Simulation summary

We ran r2SCAN on the Ta6O(130) surface (#70) and found that its surface energy is 2.55 J/m².

We ran r2SCAN on LiBiO2 (#45) and found that its density is 6.87 g/cm³, its energy above competing phases is 7 meV/atom and its cohesive energy is 3.98 eV/atom.

When (NO)(PF6) (#160) is calculated with r2SCAN+rVV10, the net moment is 0.00 μB per atom.

When WSeS (#160) (carriers: holes) is calculated with a thermal average over PBEsol's bands (fitted to HSE06's, with spin-orbit coupling), the holes' conductivity mass on HSE06's bands is 0.590 mₑ.

When CeHf7O16 (#3) is calculated with r2SCAN, the bulk modulus is 162 GPa.

When the Ca4LaBiTa2O12(010) surface (#1) is calculated with r2SCAN, the surface energy is 1.17 J/m².

We ran r2SCAN on MgZnSi2N4 (P21) and found that its density is 4.02 g/cm³, its energy above competing phases is -1 meV/atom and its cohesive energy is 5.13 eV/atom.

When HfZr5C6 (#12) is calculated with r2SCAN, the resistivity at 300 K is 17.4 μΩ cm.

We ran r2SCAN on the Zr2NbAl(111) surface (#63) and found that its surface energy is 1.99 J/m².

We ran r2SCAN on TlBaLaSc2Se2S4 (Cc) and found that its energy above competing phases is 56 meV/atom and its cohesive energy is 5.02 eV/atom.

When OsIr3Al4 (R-3m) is calculated with r2SCAN, the energy of formation is -0.95 eV per atom.

When Fe2F9 (R32) is calculated with r2SCAN+U, the shear modulus is 19 GPa and the Young's modulus is 47 GPa.